{"formula": "lithium metaniobate", "sg": "R3c", "case": "LiNbO3 structure, strained along the (11-20) normal, in-plane lattice vectors fixed", "xc": "r²SCAN", "separation of the lithium–oxygen neighbours most extended by the load at 9% applied tensile strain [Å]": 2.636, "separation of the lithium–oxygen neighbours most extended by the load at 12% applied tensile strain [Å]": 2.977}
{"formula": "aqueous complexation reaction [TiO(H2O)5]2+ + NH2OH = [Ti(NH2O)(OH)(H2O)4]2+ + H2O", "case": "ligand, in any protonation state: hydroxylamine", "xc": "ωB97M-V/SMD//B3LYP-D4 with 12 explicit outer waters plus a DLPNO-CCSD(T) correction found without them", "remark": "not checked against measurements, and ωB97M-V/SMD's mean absolute error on binding constants is 1.8 log units", "log K at 25 °C": -0.6}
{"formula": "clean Ru(0001)", "case": "MoO2Cl2 adsorbed on a full inhibitor layer of pyridine (bound by pyridine → pyridine*; 2.5 per nm²), at a gas pressure of 10 Pa, in a 1.57 nm² simulation cell", "xc": "transition-state theory on r²SCAN+rVV10", "remark": "not checked against measurements; the inhibitors move aside, over an unknown barrier; with estimated vibrations", "log10 of the equilibrium fractional coverage by the intact molecule at 400 °C, ignoring reactions": 0.0}
{"formula": "regular Al-O bond near the interface of Al2O3 on cation-terminated In0.5Ga0.5As(001)", "case": "1.3 Å into the amorphous Al2O3 from interface 1, the upper cation-terminated (001) face of In0.5Ga0.5As against Al2O3, total charge 0, reaction: among the atoms of Al-O + H2, a step that breaks Ga-O, O-Al, O-Al and H-H and forms Ga-H, In-O and O-H", "xc": "HISS", "remark": "one path at one site in one model; a more direct path may be much lower; the start differs between HSE06 and r2SCAN; not checked against measurements", "forward reaction barrier [eV]": 2.22}
{"formula": "α-AlF3(01-12) at its fivefold site", "case": "reaction Al* + 3 F* + 2 HCl(g) → Al vacancy + AlFCl2(g) + 2 HF(g) at a top Al atom (originally bonded to 5 F), 1.92 nm² cell", "xc": "r²SCAN+rVV10", "remark": "this method missed its lab check on which materials etch", "net reaction energy per atom removed [eV]": 6.13}
{"formula": "interstitial N2 molecule in a-InGaZnO of composition In:Ga:Zn = 1:4:1", "case": "site adjoining a void, optimized at q = 0 to molecular N2, one N with no M–N bond, the other with a 2.48 Å bond to In, ε_F at the CBM, chemical potential from N2 gas", "xc": "HSE06", "remark": "a learned potential made the glass; not checked against measurements; without dispersion; one site in one model", "defect formation energy, q = 0 [eV]": 1.74}
{"formula": "the gas-phase reaction H2O + cyclo[OSiH2OSiH2] → HOSiH2OSiH2OH", "case": "second reactant: a molecular model of a siloxane ring of two Si; surface modeled: silica", "xc": "r²SCAN-D4//ωB97X-D3(BJ)", "remark": "not checked against measurements", "singlet TS enthalpy relative to isolated reactants (T = 298 K) [kJ mol⁻¹]": 32.8}
{"formula": "zero-bias MIM junction of FE HfO2(001) (Pca2_1) with Pd(111) on both sides", "case": "8 cation planes thick, fcc Pd strained to fit the film, abrupt single-domain model, polarization counted from cubic fluorite, planes counted from the interface that the polarization points away from", "xc": "r²SCAN+rVV10", "remark": "not checked against measurements; the electrode is strained by up to 5.3%; an electrode reconstructed", "layer-projected DOS at the Fermi energy, cation layer 7 [per eV per cation]": 0.0076, "layer-projected DOS at the Fermi energy, cation layer 8 [per eV per cation]": 0.047}
{"formula": "low-density a-InGaZnO4 model with ρ = 5.53 g·cm⁻³", "case": "Ga atom (neighbours O at 1.83, 1.84 and 1.86 Å; H at 1.65 Å; nearest metal In at 3.06 Å; 1.65 Å from the defect) at an O vacancy holding two H (charge +1; as two H on metals; the missing O was bonded to 2 In, 1 Ga and 1 Zn; nearest metals Ga at 1.7 Å, Zn at 2.0 Å, In at 2.6 Å, In at 2.9 Å and Ga at 3.1 Å)", "xc": "HSE06 on r²SCAN geometries", "remark": "a learned potential made the glass; the structure isn't a minimum in HSE06; this method's Ga and In couplings were 30 to 70% too small in two measured radicals; the isotropic part lacks core polarization; this form is never the stable one in HSE06", "⁶⁹Ga isotropic hyperfine coupling constant [MHz]": 44.6, "smallest-magnitude principal value of the ⁶⁹Ga hyperfine tensor [MHz]": 41.1, "⁶⁹Ga hyperfine tensor eigenvalue of second-largest magnitude [MHz]": 42.2, "principal ⁶⁹Ga HFCC (largest in magnitude) [MHz]": 50.6}
{"formula": "6-cation-layer unsupported (001) slab of anatase TiO2 (space group I41/amd)", "case": "3 adsorbed NH3 per face in a 2×2 cell (57 Å²)", "xc": "r²SCAN on r²SCAN+rVV10 geometries", "remark": "not checked against measurements; these methods wrongly put other TiO2 phases below rutile", "energy relative to bulk rutile (P42/mnm) and isolated NH3 at 0 K [meV per cation]": 95.8, "energy of the bulk counterpart above bulk rutile (P42/mnm) [meV per cation]": -42.5}
{"formula": "La4MgIr", "sg": "F-43m", "case": "r2SCAN structure", "xc": "HSE06 + Boltzmann transport with a constant relaxation time", "remark": "the same calculation in r2SCAN missed its lab check on Hall coefficients for a constant mean free path", "ordinary R_H at 295 K (low-field limit, negative if electron-like) [×10⁻¹⁰ m³/C]": -16.4}
{"formula": "bare RuAl(110) surface", "case": "surface Ru atom (bonded to 6 Al and 4 Ru, and to O of the adsorbate; level with the adsorbate-free surface's top heavy atom) beside intact adsorbed Si(OEt)4, 1.00 nm⁻² coverage", "xc": "RPBE ΔSCF on r²SCAN+rVV10 geometries", "remark": "its lab check passed, but had no case like this; at best metastable, as a reacted form is lower", "Ru 3d5/2 binding energy shift relative to the substrate peak [eV]": 0.04}